## CaLa3Ag4 [P4/mmm]
DFT-r2SCAN results
ε2 at 0.5 eV excluding the intraband (Drude) term: 64
ε2 at 0.75 eV excluding the intraband (Drude) term: 38
ε2 at 1 eV excluding the intraband (Drude) term: 30
ε2 at 1.25 eV excluding the intraband (Drude) term: 16
ε2 at 1.5 eV excluding the intraband (Drude) term: 12
ε2 at 2 eV excluding the intraband (Drude) term: 11

## CsCl-type PuAs
DFT-r2SCAN results
ε2 at 0.5 eV excluding the intraband (Drude) term: 29
ε2 at 0.75 eV excluding the intraband (Drude) term: 18
ε2 at 1 eV excluding the intraband (Drude) term: 20
ε2 at 1.25 eV excluding the intraband (Drude) term: 23
ε2 at 1.5 eV excluding the intraband (Drude) term: 21
ε2 at 2 eV excluding the intraband (Drude) term: 18

## cubic Al1 Mg1 Ni2 [Fm-3m, cubic]
DFT-r2SCAN results
ε2 at 0.5 eV excluding the intraband (Drude) term: 6.1
ε2 at 0.75 eV excluding the intraband (Drude) term: 4.9
ε2 at 1 eV excluding the intraband (Drude) term: 8.0
ε2 at 1.25 eV excluding the intraband (Drude) term: 9.3
ε2 at 1.5 eV excluding the intraband (Drude) term: 9.4
ε2 at 2 eV excluding the intraband (Drude) term: 9.4

## orthorhombic Ba2 Ir1 Rh1 [Amm2, orthorhombic]
DFT-r2SCAN results
ε2 at 3 eV excluding the intraband (Drude) term: 11
ε2 at 5 eV excluding the intraband (Drude) term: 5.2

## orthorhombic Ca2 Mg5 Zn4 [Immm, orthorhombic]
DFT-r2SCAN results
ε2 at 3 eV excluding the intraband (Drude) term: 6.2
ε2 at 5 eV excluding the intraband (Drude) term: 2.4

## orthorhombic Al4 Ba1 Pd1 [Pmma, orthorhombic]
DFT-r2SCAN results
ε2 at 3 eV excluding the intraband (Drude) term: 17
ε2 at 5 eV excluding the intraband (Drude) term: 5.1

## hP16-WB3 [P63/mmc]
DFT-r2SCAN results
ε2 at 0.5 eV excluding the intraband (Drude) term: 12
ε2 at 0.75 eV excluding the intraband (Drude) term: 5.9
ε2 at 1 eV excluding the intraband (Drude) term: 16
ε2 at 1.25 eV excluding the intraband (Drude) term: 20
ε2 at 1.5 eV excluding the intraband (Drude) term: 24
ε2 at 2 eV excluding the intraband (Drude) term: 19

## hexagonal Au1 Sb2 Zr6 [P-62m, hexagonal]
DFT-r2SCAN results
ε2 at 0.5 eV excluding the intraband (Drude) term: 44
ε2 at 0.75 eV excluding the intraband (Drude) term: 34
ε2 at 1 eV excluding the intraband (Drude) term: 32
ε2 at 1.25 eV excluding the intraband (Drude) term: 32
ε2 at 1.5 eV excluding the intraband (Drude) term: 31
ε2 at 2 eV excluding the intraband (Drude) term: 21

## tetragonal Ca1 Sc1 Zn2 [P4/mmm, tetragonal]
DFT-r2SCAN results
ε2 at 3 eV excluding the intraband (Drude) term: 13
ε2 at 5 eV excluding the intraband (Drude) term: 4.1

## Ca2NiAu [Amm2]
DFT-r2SCAN results
ε2 at 0.5 eV excluding the intraband (Drude) term: 14
ε2 at 0.75 eV excluding the intraband (Drude) term: 31
ε2 at 1 eV excluding the intraband (Drude) term: 26
ε2 at 1.25 eV excluding the intraband (Drude) term: 21
ε2 at 1.5 eV excluding the intraband (Drude) term: 20
ε2 at 2 eV excluding the intraband (Drude) term: 15

## tetragonal Cu1 Mg1 Rh2 [P4/mmm, tetragonal]
DFT-r2SCAN results
ε2 at 0.5 eV excluding the intraband (Drude) term: 99
ε2 at 0.75 eV excluding the intraband (Drude) term: 49
ε2 at 1 eV excluding the intraband (Drude) term: 36
ε2 at 1.25 eV excluding the intraband (Drude) term: 25
ε2 at 1.5 eV excluding the intraband (Drude) term: 19
ε2 at 2 eV excluding the intraband (Drude) term: 14

## tetragonal Mn1 Pt1 Rh2 [P4/mmm, tetragonal]
DFT-r2SCAN results
ε2 at 3 eV excluding the intraband (Drude) term: 18
ε2 at 5 eV excluding the intraband (Drude) term: 5.3

## tetragonal B2 Cu1 Ni2 [P4/mbm, tetragonal]
DFT-r2SCAN results
ε2 at 3 eV excluding the intraband (Drude) term: 9.2
ε2 at 5 eV excluding the intraband (Drude) term: 6.4

## hexagonal As1 Pd2 Te1 [P-6m2, hexagonal]
DFT-r2SCAN results
ε2 at 0.5 eV excluding the intraband (Drude) term: 113
ε2 at 0.75 eV excluding the intraband (Drude) term: 79
ε2 at 1 eV excluding the intraband (Drude) term: 43
ε2 at 1.25 eV excluding the intraband (Drude) term: 26
ε2 at 1.5 eV excluding the intraband (Drude) term: 20
ε2 at 2 eV excluding the intraband (Drude) term: 13

## hexagonal Y3 Zr4 [P63/m, hexagonal]
DFT-r2SCAN results
ε2 at 0.5 eV excluding the intraband (Drude) term: 71
ε2 at 0.75 eV excluding the intraband (Drude) term: 51
ε2 at 1 eV excluding the intraband (Drude) term: 39
ε2 at 1.25 eV excluding the intraband (Drude) term: 31
ε2 at 1.5 eV excluding the intraband (Drude) term: 29
ε2 at 2 eV excluding the intraband (Drude) term: 24

## tetragonal Ga1 Nb2 Ni9 [P4/mmm, tetragonal]
DFT-r2SCAN results
ε2 at 0.5 eV excluding the intraband (Drude) term: 26
ε2 at 0.75 eV excluding the intraband (Drude) term: 38
ε2 at 1 eV excluding the intraband (Drude) term: 43
ε2 at 1.25 eV excluding the intraband (Drude) term: 58
ε2 at 1.5 eV excluding the intraband (Drude) term: 54
ε2 at 2 eV excluding the intraband (Drude) term: 38

## orthorhombic Hg·NH3 [Aem2, orthorhombic]
r2SCAN+rVV10 results
ε2 at 3 eV excluding the intraband (Drude) term: 7.7
ε2 at 5 eV excluding the intraband (Drude) term: 4.7

## PdCu4Au5 [P4/mmm]
DFT-r2SCAN results
ε2 at 3 eV excluding the intraband (Drude) term: 7.6
ε2 at 5 eV excluding the intraband (Drude) term: 4.8

## orthorhombic Ca1 Nb2 O8 Ta1 [Cmmm, orthorhombic]
DFT-r2SCAN results
ε2 at 3 eV excluding the intraband (Drude) term: 0.03
ε2 at 5 eV excluding the intraband (Drude) term: 6.3

## tetragonal Mg1 Nb3 Ru4 [I4/mmm, tetragonal]
DFT-r2SCAN results
ε2 at 0.5 eV excluding the intraband (Drude) term: 66
ε2 at 0.75 eV excluding the intraband (Drude) term: 41
ε2 at 1 eV excluding the intraband (Drude) term: 31
ε2 at 1.25 eV excluding the intraband (Drude) term: 29
ε2 at 1.5 eV excluding the intraband (Drude) term: 28
ε2 at 2 eV excluding the intraband (Drude) term: 36

## orthorhombic N4 Sc3 Ta1 [Cmmm, orthorhombic]
DFT-r2SCAN results
ε2 at 3 eV excluding the intraband (Drude) term: 2.7
ε2 at 5 eV excluding the intraband (Drude) term: 5.2

## cubic Al1 Ni1 Ru1 Zr1 [F-43m, cubic]
DFT-r2SCAN results
ε2 at 0.5 eV excluding the intraband (Drude) term: 40
ε2 at 0.75 eV excluding the intraband (Drude) term: 38
ε2 at 1 eV excluding the intraband (Drude) term: 18
ε2 at 1.25 eV excluding the intraband (Drude) term: 19
ε2 at 1.5 eV excluding the intraband (Drude) term: 19
ε2 at 2 eV excluding the intraband (Drude) term: 15

## La2GaSn [Amm2]
DFT-r2SCAN results
ε2 at 3 eV excluding the intraband (Drude) term: 13
ε2 at 5 eV excluding the intraband (Drude) term: 8.5

## PdAu6In [Amm2]
DFT-r2SCAN results
ε2 at 0.5 eV excluding the intraband (Drude) term: 49
ε2 at 0.75 eV excluding the intraband (Drude) term: 45
ε2 at 1 eV excluding the intraband (Drude) term: 33
ε2 at 1.25 eV excluding the intraband (Drude) term: 27
ε2 at 1.5 eV excluding the intraband (Drude) term: 17
ε2 at 2 eV excluding the intraband (Drude) term: 11

## Y5AgSi2 [I4/mcm]
DFT-r2SCAN results
ε2 at 3 eV excluding the intraband (Drude) term: 7.8
ε2 at 5 eV excluding the intraband (Drude) term: 7.4

## rhombohedral Ca1 Cd1 O8 Tl4 [R3m, rhombohedral]
DFT-r2SCAN results
ε2 at 3 eV excluding the intraband (Drude) term: 2.5
ε2 at 5 eV excluding the intraband (Drude) term: 2.5

## L10 PtCd
DFT-r2SCAN results
ε2 at 0.5 eV excluding the intraband (Drude) term: 7.5
ε2 at 0.75 eV excluding the intraband (Drude) term: 7.3
ε2 at 1 eV excluding the intraband (Drude) term: 10
ε2 at 1.25 eV excluding the intraband (Drude) term: 15
ε2 at 1.5 eV excluding the intraband (Drude) term: 15
ε2 at 2 eV excluding the intraband (Drude) term: 14

## rhombohedral Cu1 La2 Zn16 [R3m, rhombohedral]
DFT-r2SCAN results
ε2 at 0.5 eV excluding the intraband (Drude) term: 108
ε2 at 0.75 eV excluding the intraband (Drude) term: 58
ε2 at 1 eV excluding the intraband (Drude) term: 42
ε2 at 1.25 eV excluding the intraband (Drude) term: 38
ε2 at 1.5 eV excluding the intraband (Drude) term: 33
ε2 at 2 eV excluding the intraband (Drude) term: 31

## tetragonal Ag5 La2 Y1 [I4/mmm, tetragonal]
DFT-r2SCAN results
ε2 at 3 eV excluding the intraband (Drude) term: 7.5
ε2 at 5 eV excluding the intraband (Drude) term: 5.4

## trigonal Ba3 Ga2 Ge4 In2 [P-3m1, trigonal]
DFT-r2SCAN results
ε2 at 3 eV excluding the intraband (Drude) term: 18
ε2 at 5 eV excluding the intraband (Drude) term: 7.0

## tetragonal Mg5 Zr3 [P4/mmm, tetragonal]
DFT-r2SCAN results
ε2 at 0.5 eV excluding the intraband (Drude) term: 76
ε2 at 0.75 eV excluding the intraband (Drude) term: 64
ε2 at 1 eV excluding the intraband (Drude) term: 75
ε2 at 1.25 eV excluding the intraband (Drude) term: 74
ε2 at 1.5 eV excluding the intraband (Drude) term: 53
ε2 at 2 eV excluding the intraband (Drude) term: 21

## Ta2AuZn [P4mm]
DFT-r2SCAN results
ε2 at 0.5 eV excluding the intraband (Drude) term: 58
ε2 at 0.75 eV excluding the intraband (Drude) term: 36
ε2 at 1 eV excluding the intraband (Drude) term: 38
ε2 at 1.25 eV excluding the intraband (Drude) term: 39
ε2 at 1.5 eV excluding the intraband (Drude) term: 29
ε2 at 2 eV excluding the intraband (Drude) term: 23